First-principles data

Calculations on C14H16Cl2N2O6 (space group P-1, #2) (at 2 gigapascals) with r²SCAN+D3(BJ)-ATM (remark: doubtful) yield an effective mass of electrons of 6.52 mₑ.
With mBJ, we obtain for C9H8ClNO3 (space group P-1, #2) (at 6 gigapascals) (remark: doubtful) a directional harmonic mean hole mass ⟨1/mh*⟩⁻¹ of 5.629 mₑ.
With DFT-PBEsol, we obtain for K2CdZnF6 (space group Fm-3m, #225) (in the unit cell of Rb2CdZnF6) an incompressibility of 63 GPa.
Calculations on Mo3ReS6Te2 (space group Imm2) (+0.75% biaxial strain in the (010) plane) with r²SCAN+D3(BJ) yield a cell parameter a of 3.252 angstrom, a unit-cell parameter b of 25.78 angstrom, a c of 5.661 angstrom, a crystal density of 6.448 g/cm³, a mean nearest-neighbour (NN) spacing of 2.457 angstrom and a minimum distance from Re to its nearest neighbors of 2.409 angstrom.